Simulation summary

AlN(0001) surface with 3/4 of the topmost Al atoms terminated by NH2 and the remaining 1/4 by NH3, surface N atom (bonded to 2 H and Al; accepting 3 H bonds from N, donating an H bond to N; level with the adsorbate-free surface's top heavy atom) beside reacted HF (split into F (on Al) and H (on N)), 1.00 nm⁻² coverage by r²SCAN ΔSCF on r²SCAN+rVV10 geometries (remark: its lab check passed, but had no case like this; the slab has an unscreened polarization field; other products may be lower) => final-state component of the N 1s CLS (referenced to the substrate line) 0.92 eV
SiO2/GaN structure with polar interfaces, N atom (bonded to 4 Ga at 1.89 to 2.05 Å; 4.7 Å from the defect's centre; 1.2 Å into the GaN from the interface at the N face (000-1) of GaN) at an N vacancy (charge +3; 5.9 Å into the GaN from the interface at the N face (000-1) of GaN) in a stack by PBEsol ΔSCF on HSE06 geometries (remark: atoms' shifts narrowly missed their lab check; one small model of the interface) => final-state contribution to the N 1s binding-energy shift relative to the mean line inside defect-free GaN 0.15 eV